formula & space group & theory & cell volume per atom [Å³/atom] \\
\hline
YRhInAl$_4$ & P4/mmm & PBEsol & 18.5 \\